Zn2GeS4 [I-4] was studied in r2SCAN meta-GGA, where its ΔEf equals -0.71 eV atom⁻¹. Within r2SCAN meta-GGA, In2NbTi3C2 [P3m1] is found to have a ΔEf of -0.74 eV atom⁻¹. Within r2SCAN meta-GGA, Sr3ScAu4 [Im-3m] is found to have a ΔEf of -0.69 eV atom⁻¹. MnTeO3 [Pnma] was studied in r2SCAN+U, where its ΔEf equals -1.55 eV atom⁻¹. Pm4Si3 [I-43d] was studied in r2SCAN meta-GGA, where its ΔEf equals -0.78 eV atom⁻¹. Within r2SCAN meta-GGA, Ni4ThDy [Pmmm] is found to have a ΔEf of -0.37 eV atom⁻¹. Within r2SCAN meta-GGA, PtPdMg4 [I422] is found to have a ΔEf of -0.64 eV atom⁻¹. Sr2TeF2 [I4/mmm] was studied in r2SCAN meta-GGA, where its ΔEf equals -3.35 eV atom⁻¹. FeBa3O5 [Pnma] was studied in HSE06 hybrid DFT, where its ΔEf equals -2.31 eV atom⁻¹. anti-Ruddlesden-Popper Sr4Sb2O was studied in r2SCAN0, where its ΔEf equals -1.88 eV atom⁻¹. Within r2SCAN+U+rVV10, CrO5P [P4/n] is found to have a ΔEf of -2.07 eV atom⁻¹. Within r2SCAN meta-GGA, Cs2B12I12 [R-3] is found to have a ΔEf of -0.51 eV atom⁻¹. Ba4MgC4N8F2 [I-4] was studied in r2SCAN meta-GGA, where its ΔEf equals -1.33 eV atom⁻¹. Within r2SCAN+rVV10, InGa3O6 [Cm] is found to have a ΔEf of -1.99 eV atom⁻¹. Bi3CuTi5 [P63/mcm] was studied in r2SCAN meta-GGA, where its ΔEf equals -0.22 eV atom⁻¹. Within r2SCAN meta-GGA, Ir3Ti2Mg [P4/mmm] is found to have a ΔEf of -0.86 eV atom⁻¹. Within r2SCAN meta-GGA, TmPdSn [P-62m] is found to have a ΔEf of -0.98 eV atom⁻¹. Within r2SCAN meta-GGA, Tc2Si [Pnma] is found to have a ΔEf of -0.24 eV atom⁻¹. GaNi2Gd [Pnma] was studied in r2SCAN meta-GGA, where its ΔEf equals -0.48 eV atom⁻¹. Within r2SCAN meta-GGA, Th2C2As [C2/c] is found to have a ΔEf of -0.92 eV atom⁻¹. Within r2SCAN+rVV10, InMgY [P-62m] is found to have a ΔEf of -0.53 eV atom⁻¹. Within r2SCAN meta-GGA, KClO2 [Cmcm] is found to have a ΔEf of -0.77 eV atom⁻¹. Within r2SCAN+U, V4MgCu3O14 [P1] is found to have a ΔEf of -2.01 eV atom⁻¹. Within r2SCAN meta-GGA, Cr2F5 [C2/c] is found to have a ΔEf of -2.93 eV atom⁻¹. Co6ZrYB4 [P6/mmm] was studied in r2SCAN meta-GGA, where its ΔEf equals -0.43 eV atom⁻¹. geikielite (TiMgO3) was studied in r2SCAN meta-GGA, where its ΔEf equals -3.26 eV atom⁻¹. In the lab, it shows a formation enthalpy of -1573 kJ/mol, or -3.2601 eV/atom (geikielite, rhombohedral, 298 K). Mg5O6H2 [P-3m1] was studied in r2SCAN+rVV10, where its ΔEf equals -2.58 eV atom⁻¹. Within r2SCAN meta-GGA, OsCrTa2 [Fm-3m] is found to have a ΔEf of -0.31 eV atom⁻¹. Within r2SCAN meta-GGA, AgCu7 [Pmmm] is found to have a ΔEf of 0.05 eV atom⁻¹. Mo2InCuO8 [C2/c] was studied in r2SCAN meta-GGA, where its ΔEf equals -1.87 eV atom⁻¹. Within r2SCAN meta-GGA, Ir4Fe [I4/m] is found to have a ΔEf of -0.08 eV atom⁻¹. LaHf3N4 [P63/mmc] was studied in r2SCAN meta-GGA, where its ΔEf equals -1.82 eV atom⁻¹.